Computed values

When alpha-Al2O3 (R-3c, #167) is calculated with GW (G0W0 from r2SCAN), the computed band gap is 9.64 eV. In experiments on it, the band gap is 9.0 eV (sapphire).

We ran DFT-r2SCAN on Cu2OY2Zr2 (I4/mmm, #139) and found that its computed band gap is 0.00 eV.

When B2 AlY is calculated with DFT-r2SCAN, the computed band gap is 0.00 eV.

We ran DFT-r2SCAN on zinc-blende GaP (F-43m) and found that its computed band gap is 1.84 eV. As measured, it has a band gap of 2.3 eV (zinc-blende, indirect).

We ran DFT-HSE06 on CuNaO12Sr2Ta2Ti2 (P42/n, #86) and found that its computed band gap is 1.23 eV.

When AlTa (R-3m, #166) is calculated with DFT-r2SCAN, the computed band gap is 0.00 eV. Experimentally, AlTa (phase not stated) has a band gap of 0 eV (metallic, no gap).

When BeP2Zn2 (P42/nmc, #137) (start: r²SCAN) is calculated with GW (G0W0 from r2SCAN), the computed band gap is 1.58 eV.

We ran DFT-HSE06 on MgO4V3 (I4/mmm, #139) and found that its computed band gap is 2.85 eV.